compound; symmetry; functional; closest Cu–Si contact distance [Å]; closest Pt–Si contact distance [Å]; nearest-neighbour spacing d(Si–Si) [Å]
Pt2CuSi4; Cc; DFT-r2SCAN; 2.30; 2.35; 2.41